Simulation summary

With hybrid DFT (HSE06), we obtain for a Si vacancy near the interface of SiO2 on 4H-SiC(1-100) (2.1 Å into the 4H-SiC from interface 2, at a site bonded to 4 C) (remark: one site in one model; this method missed its lab check) an isotropic C-13 hyperfine coupling of the atom with the largest spin density, charge state -1 of 50.9 MHz.